Computed values

We ran G0W0@ωB97X-D3(BJ)//ωB97X-D3(BJ) on gaseous ZrCl3(SMe) (name: trichloro(methanethiolato)zirconium) (remark: not checked against measurements) and found that its binding energy of occupied level 7 counted down from the HOMO, degenerate levels counted once is 13.6 eV, its binding energy of occupied level 8 counted down from the HOMO, degenerate levels counted once is 16.0 eV, its binding energy of occupied level 9 counted down from the HOMO, degenerate levels counted once is 20.7 eV, its binding energy of occupied level 10 counted down from the HOMO, degenerate levels counted once is 24.6 eV, its binding energy of occupied level 11 counted down from the HOMO, degenerate levels counted once is 24.8 eV and its binding energy of occupied level 12 counted down from the HOMO, degenerate levels counted once is 38.5 eV.
When an O atom (bonded to 1 Ga and 2 Zn; 3.61 Å from the defect) at interstitial H (charge +1; as a hydroxyl; nearest metals Zn at 2.4 Å, In at 2.5 Å, Zn at 2.5 Å, In at 2.6 Å and Zn at 2.7 Å) in amorphous In-Ga-Zn oxide (In:Ga:Zn = 1:1:4) is calculated with r2SCAN (remark: such values missed their lab check; a learned potential made the glass; includes a lasting rearrangement of the glass), the ¹⁷O quadrupole coupling C_Q (eQV_zz/h) is 4.03 MHz and the asymmetry parameter η of the electric field gradient tensor is 0.44.